Simulation summary

When Ga2AlSbAs2 [Pm] is calculated with GW (G0W0@PBEsol), the calculated smallest direct gap is 0.881 eV.
When B1 tantalum monocarbide is calculated with DFT-LDA (remark: without LO-TO splitting), the maximum zone-center phonon frequency (no LO-TO splitting) is 569 cm⁻¹.